Computed values

Calculations on an N atom (in C10H31N5Ta, which has no bond to the surface; bonded to 2 C and Ta; N-C 1.45 Å, N-Ta 1.99 Å; one of 3 alike) of reacted Ta(NMe2)5 (turned into C10H31N5Ta (with H from the slab, with no bond to the surface)) on Ru(0001), with a full layer of H in fcc hollows (coverage 0.99 per nm²) with RPBE ΔSCF on r2SCAN+rVV10 geometries (remark: not checked against measurements; other products may be lower; the hole is probably overscreened in this small cell; a charge-transfer final state, so the main line may lie higher) yield a core-level N 1s binding-energy shift (relative to N bonded to 2 C and Ta in gaseous Ta(NMe2)5, the mean over its unlike such atoms, after adding the adsorbate-free surface's work function) of 1.92 eV.